Calculated properties

[r2SCAN+D4] 1T-platinum(IV) sulfide (space group P-3m1): magnetization M = 0.00 μB/atom